Simulation summary

lone B ad-atom on Os(0001); RPBE (remark: not checked against measurements); adsorption energy relative to the free atom (negative = bound): -6.109 eV
amorphous SiO$_2$ surface with a coverage of 4.1 OH/nm², etch step (*O)Si(OH)3 + H2O(g) + H2O(g) → *OH + H2O(g) + Si(OH)4(g) (H2O breaking the last Si-O back bond, with a second H2O as the proton's relay; once the site has reacted with 2 H2O), at the Si atom initially coordinated to four O atoms at 1.62, 1.63, 1.63 and 1.63 Å, breaking the 1.63 Å bond, 1.45 nm² supercell; r2SCAN+rVV10 (remark: one patch of a glass that a learned potential made; one site of one small amorphous model; the saddle may be that of another motion; the surface is metastable, as it has a lower form; charges from the smooth valence density); Bader charge of the reacting Si atom at the transition state: 3.22 e
gaseous Ag(dmae), name: (2-dimethylaminoethoxo)silver; r2SCAN-D4//ωB97X-D3(BJ) (remark: not checked against measurements; the ion is at best metastable); adiabatic ionization energy: 7.12 eV
alumina (Al$_2$O$_3$) (R$\bar{3}$c), (01$\bar{1}$2) cleavage through a layer of substitutional Si on Al sites, corundum-type structure, 2.05 Si per nm² or 1 per 2 primitive cells of the plane, neutral cell, cut between atomic planes 1.35 Å apart, with O outermost on both sides; r²SCAN (remark: not checked against measurements); W$_{sep}$(with Si) − W$_{sep}$(pure) per Si atom for rigid cleavage: -1.34 eV; critical cleavage stress σ$_c$ for rigid separation: 40.7 GPa; relative shift of the maximum traction from the pure-crystal value: -5.5 %
first intermediate along the water-hydrolysis pathway of the Si-O bond of Si(OH)$_2$F-OSiH$_3$ (SiO$_2$ cluster) in aqueous solution, 4 further explicit waters, in pure water, associative path; at this point: adduct; ωB97M-V/SMD//B3LYP-D4; bond order (Wiberg) of the Si–O linkage to the departing fragment: 0.68; q$_{IAO}$(central Si): 1.92 e; IAO partial charge of the leaving oxygen atom: -1.03 e
amorphous 3:1:2 indium-gallium-zinc oxide, In atom (with a share of the trapped electrons; neighbours O at 2.13, 2.14, 2.19 and 2.24 Å; nearest metal In at 2.78 Å; 2.05 Å from the defect) at an O vacancy (charge 0; the missing O was bonded to 3 In and 1 Ga; nearest metals In at 1.9 Å, In at 2.1 Å, In at 2.3 Å, Ga at 2.9 Å and Zn at 3.3 Å); LAK ΔSCF on r2SCAN geometries (remark: not checked against measurements; a learned potential made the glass); E$_B$(In 3d) − ⟨E$_B$(In 3d, defect-free film)⟩: -0.26 eV
the aqueous cleavage of the Si-O bond of Si(CH3)2(OH)-OSiH3 (a cluster model of a low-k organosilicate) by HF with H3O⁺, 3 further explicit waters, etchant at 1 mol/L, its parts already together, direct path with no adduct; ωB97M-V/C-PCM//B3LYP-D4 (remark: this method missed its lab check); Gibbs free energy of association of the separated reactants into the reactant complex at 25 °C: 20.0 kJ mol⁻¹; Gibbs free energy of the transition state (Si–F formation, Si–O cleavage, 2 H transfers) relative to the separated reactants at 25 °C: 80.8 kJ mol⁻¹
gaseous RuCpEt(CO)2, name: dicarbonyl(cyclopentadienyl)(ethyl)ruthenium; binary-encounter-Bethe (BEB) theory on G0W0 levels//ωB97X-D3(BJ) (remark: not checked against measurements); total ionization cross section at an incident electron energy of 10 eV: 0.746 Å²; total ionization cross section at an incident electron energy of 12 eV: 2.20 Å²; total ionization cross section at an incident electron energy of 15 eV: 5.07 Å²; total ionization cross section at an incident electron energy of 20 eV: 11.4 Å²; total ionization cross section at an incident electron energy of 30 eV: 20.8 Å²; total ionization cross section at an incident electron energy of 50 eV: 28.6 Å²
Si$_{0.5}$Ge$_{0.5}$(100) 2×1 with a single F bonded to each dimer atom, etch step (*Ge)(*Si)(*SiF)GeF + F(g) → (*Ge)(*Si)GeF2 + *SiF• (F• breaking the Ge-Si dimer bond, from the Ge side), at a site where one Ge atom starts bonded to F at 1.74, Si at 2.40, Si at 2.47, Ge at 2.44 Å, 1.22 nm² cell; r2SCAN+rVV10 (remark: its electronic state is in doubt; one random arrangement of the alloy; the saddle covers only a later part of the step); r(Ge-F) at the TS, bond formed: 1.79 Å; interatomic Ge-Si distance in the activated complex (bond cleaved by the reaction): 2.72 Å; lower bound on the imaginary-mode wavenumber of the transition state: 115 1/cm
decomposition of adsorbed SiH$_2$I$_2$ to adsorbed SiH$_2$I and adsorbed I on silicon-terminated TaSi$_2$(10$\bar{1}$2) with 11.8 preadsorbed silicon atoms per square nanometer, surface cell area 1.53 nm²; RPBE//rev-vdW-DF2; activation energy of the reverse reaction from the separately adsorbed products: 1.98 eV; TS energy vs. gas-phase reactant: 0.96 eV
gaseous SnF(hmds), name: (bis(trimethylsilyl)amido)fluorotin; ωB97M-V//ωB97X-D3(BJ) (remark: not checked against measurements); vertical ionization energy: 8.85 eV; adiabatic ionization energy: 8.07 eV; vertical electron affinity: 0.68 eV; adiabatic electron affinity: 1.06 eV; VDE of the anion: 1.43 eV
W-for-Si substitutional defect at the coincidence heterointerface between C54 TiSi$_2$(001) and bcc Ta(110), one solute atom every 1.18 nm², tantalum strained 1.6% and 0.2% to fit a 6:15 ratio of surface cells at 10.7° rotation, in the setting with a shortest and c longest; RPBE (remark: not checked against measurements; an idealized interface, with no sites tried inside the Ta); ΔE$_{seg}$ for the lowest-energy segregation site, bulk TiSi$_2$ substitutional reference (negative = attractive): -2.02 eV
(2×2)-O_fcc/Ir(111) at θ_O = 0.25, O atom (bonded to C; O-C 1.18 Å; one of 2 alike) of intact adsorbed dicobalt hexacarbonyl tert-butylacetylene, surface concentration Γ = 0.98 nm⁻²; r2SCAN on r2SCAN+rVV10 geometries (remark: at best metastable, as a reacted form is lower); ground-state Bader charge of O: -1.14 e; Bader charge on core-ionised O, counting the hole's positive charge: -0.73 e; Bader electrons gained by the adsorbate upon core-hole creation (overestimates the charge transfer): 0.82; highest minus lowest initial-state O 1s core-level shift (CLS) among like atoms: 0.27 eV
BaF2(111), reaction Ba(Me2amd)* + F* + H(Me2amd)(g) → Ba(Me2amd)2* + HF(g) (Me2amd = N,N'-dimethylacetamidinate) at a top Ba atom (originally bonded to 7 F), 1.48 nm² cell; HSE06-D3(BJ)//r2SCAN+rVV10 (remark: not checked against measurements); ligand uptake energy (negative = exothermic): 1.03 eV
clean Mo(110), band of the antisymmetric N-H stretch of NH2 bonded to two Mo (2 modes per cell) at the reacting site after the step N2H4 → NH2* + NH2* (N2H4 dissociates at its N-N bond), cell area 1.1 nm²; r2SCAN+rVV10 (remark: not checked against measurements; the product may have lower forms); integrated IR absorption intensity per cell, polarised along the surface normal: 1.0 km/mol
H-terminated Ge(111) (one H per surface Ge atom), etch step (*Ge)SiH2F + HF(g) + H2O(g) → *GeH + H2O(g) + SiH2F2(g) (HF breaking the last Si-Ge back bond, with H2O as the proton's relay), 1.25 nm² surface cell; HSE06-D3(BJ)//r2SCAN+rVV10 (remark: r2SCAN+rVV10 missed its lab check on barriers); activation energy from the adsorbed state: 0.78 eV; E(TS) − E(separated reactants): 0.07 eV; reverse activation barrier with respect to the adsorbed final state: 1.48 eV
dimolybdenum carbide (Mo$_2$C) (Pbcn), rhenium at the molybdenum position ($\mathrm{Re_{Mo}}$); r²SCAN; q$_{Bader}$(Re): 0.34 e; magnetic moment on the Re atom: 0 μB; relaxation volume ΔV$_{rel}$: -1.1 Å^3; d$_{min}$(Re-C): 2.08 Å
clean Pt(111), ordered monolayer of the alcohol C8H18O (R-OH → RO* + ½ H2, R = octyl), coverage 3.75 molecules nm⁻², 1 per surface cell; r2SCAN+rVV10 on rev-vdW-DF2 geometries (remark: not checked against measurements); energy of reaction per attached molecule starting from the unfunctionalised substrate and the gas (negative if downhill): -0.35 eV; work function of the surface without the monolayer: 5.85 eV
SiO$_2$ layer on Si$_{0.75}$Ge$_{0.25}$(001) strained to match silicon in-plane, Si dangling bond (backed by two Si and one Ge, a centre of the Pb family) with added O near the interface, depth in Si$_{0.75}$Ge$_{0.25}$ = 0.9 Å, relative to interface 1; r²SCAN (remark: one site in one model; one charge is only metastable; a lower structure may be missing; the passivant also bonds to other atoms; includes a wider rearrangement of the stack; its rebonding leaves an atom further out short of a bond; the same calculation in HSE06 missed its lab check); (+1/0) charge transition level above the VBM of Si$_{0.75}$Ge$_{0.25}$: -0.18 eV; (0/-1) charge transition level above the VBM of Si$_{0.75}$Ge$_{0.25}$: 0.69 eV
amorphous gallium zinc oxide with an atomic Ga:Zn ratio of 1:5, Zn atom (bonded to 3 O; 3.49 Å from the defect) at an O vacancy holding one H (charge +1; as H on metal; the missing O was bonded to 4 Zn; nearest metals Zn at 1.8 Å, Zn at 1.9 Å, Zn at 2.6 Å, Zn at 2.7 Å and Zn at 3.1 Å); LAK on r2SCAN geometries (remark: such values missed their lab check; a learned potential made the glass); ⁶⁷Zn quadrupole coupling C_Q (eQV_zz/h): 53.6 MHz
amorphous indium zinc oxide with an atomic In:Zn ratio of 2:1, Zn atom (bonded to 4 O; 2.03 Å from the defect) at an O vacancy (charge +2; the missing O was bonded to 3 In and 1 Zn; nearest metals Zn at 2.0 Å, In at 2.4 Å, In at 2.5 Å, In at 2.6 Å and In at 3.3 Å); LAK on r2SCAN geometries (remark: such values missed their lab check; a learned potential made the glass); ⁶⁷Zn quadrupole coupling C_Q (eQV_zz/h): -21.1 MHz
Be-Zr co-doped h-BN-like GaN (8.33% Be, 8.33% Zr of cation sites), constrained to be planar, fully relaxed, single Ga$_{40}$Be$_4$Zr$_4$N$_{48}$ SQS; GGA-PBEsol (remark: not checked against measurements); relative energy (wurtzite phase = 0): 344.3 meV per formula unit
cyclo[CH(O)CHCHCHCH]_ads → Cp_ads + O_ads on the (111) facet of Cu; harmonic transition-state theory on rev-vdW-DF2 (remark: this method missed its lab check on barriers); log10 of the forward rate constant in s⁻¹ at 200 °C: 9.1; log10 of the forward rate constant in s⁻¹ at 300 °C: 9.9; log10 of the forward rate constant in s⁻¹ at 400 °C: 10.4; log10 of the reverse rate constant in s⁻¹ at 300 °C, per site at unit coverages: 3.7
one adsorbed Zn atom on the bare (100) surface of ZrN; RPBE (remark: the same calculation in r2SCAN+rVV10 missed its lab check on barriers; the program warned about an electronic state); lowest hopping diffusion barrier: 0.029 eV
sublimation Hg2(S2CNEt2)4(s) → Hg2(S2CNEt2)4(g), crystalline molecular solid, P21/c symmetry, primitive-cell Z = 2; PBE0-D4//rev-vdW-DF2 (remark: the same calculation in rev-vdW-DF2 missed its lab check on differences between like compounds); ΔE$_{sub}$ (static, no vibrations): 228.4 kJ mol⁻¹; estimated sublimation enthalpy ΔH$_{sub}$ at 298 K (static ΔE$_{sub}$ − 2RT): 223.4 kJ mol⁻¹; D4 dispersion contribution to the static sublimation energy: 228.8 kJ mol⁻¹
amorphous In-Ga-Zn oxide (In:Ga:Zn = 1:1:2), O atom (bonded to 2 In, 1 Ga and 1 Zn; 3.11 Å from the defect) at an O vacancy (charge 0; the missing O was bonded to 1 In, 1 Ga and 2 Zn; nearest metals Zn at 1.8 Å, In at 1.9 Å, Zn at 1.9 Å, Ga at 2.5 Å and Zn at 3.4 Å); r²SCAN (remark: not checked against measurements; a learned potential made the glass; with the core hole its sign may differ); O 1s BE shift (initial state only) vs. mean O BE of the defect-free film: 0.54 eV; initial-state oxygen 1s core-electron binding energy minus that of the same atom without the defect: 0.10 eV
monolayer GaSe on a polar monolayer of α-In2Se3-type In2Te3, 2×2 on √3×√3 cells, rotated by 30°, the polar layer strained to fit, the polar layer's dipole away from GaSe, which lies on its sixfold side; optB86b-vdW (remark: not checked against measurements); CBO (GaSe CBM minus polar-layer CBM): 1.132 eV; energy of the GaSe conduction band bottom minus the vacuum energy under the polar layer: -3.000 eV
rearranged form of bare monoclinic HfO2(001), then modified (O replaced by 2 Cl: 2.8 per nm²), recoil ejection of HfCl from the surface, kick along the outward normal to the group HfCl as a whole with ligands that it shared with its neighbours, which has 5 Hf-O, 1 Hf-Cl and 1 Cl-Hf bonds to the surface and whose Hf lies 3.62 Å below the highest atom, 1.06 nm² cell at 0 K, one trajectory after a recoil of 25.31 eV, the departing fragment being the kicked atoms with any ligands that hung on them, less any that have broken away; r2SCAN molecular dynamics; decelerating force on the departing fragment at 244.41 fs: 0.26 eV/Å
Al(Me-amd)(C$_2$H$_5$) dissociation on Al-terminated Ni$_2$Al$_3$(10$\bar{1}$1) (Al(Me-amd)(C$_2$H$_5$)* → Al(C$_2$H$_5$)* + Me-amd*), Me-amd: N,N'-dimethylacetamidinate; RPBE//rev-vdW-DF2 (remark: DFT didn't follow the whole path); forward activation barrier from the adsorbed reactant: 0.84 eV
adsorbed CH$_3$F on θ-CuAl$_2$(101) with mixed Al/Cu termination; detailed balance with unit sticking on rev-vdW-DF2 (remark: this method missed its lab check on binding energies); log10 of the thermal desorption rate constant k$_{des}$ in s⁻¹ at 200 °C: 12.2; log10 of the thermal desorption rate constant k$_{des}$ in s⁻¹ at 300 °C: 12.4; log10 of the thermal desorption rate constant k$_{des}$ in s⁻¹ at 400 °C: 12.5
zinc-blende AlAs (F-43m), Ca migration by the interstitial mechanism, path: the lowest for long-range travel, charge +2; HSE06 (remark: not checked against measurements); activation energy for migration: 1.51 eV; migration volume ΔV$_m$ = ∂E$_m$/∂P: 6.9 Å^3; ∂E$_m$/∂ε$_{biax}$ in the (001) plane, tensile strain positive: -34 meV/%; minimum strain derivative of the migration barrier over orientations, uniaxial stress along [110] (tensile strain positive): -64 meV/%; largest (most positive) strain coefficient of the migration energy among orientations, under uniaxial tension along [110]: 30 meV/%
magnesium oxide (MgO), vacancy–nitrogen defect pair ($\mathrm{V_{O}}$–$\mathrm{N_{O}}$), charge +2, spin 1/2, about C2 symmetry, nucleus: Mg with 5 O at 2.03 to 2.11 Å and 1 N at 2.19 Å, 2.19 Å from the atom with the most spin, mean of 2 alike; r2SCAN on HSE06 geometries (remark: the isotropic part lacks core polarization); isotropic HFCC of magnesium-25: -3.18 MHz; anisotropic ²⁵Mg hyperfine coupling constant b (A∥ = a + 2b): -1.88 MHz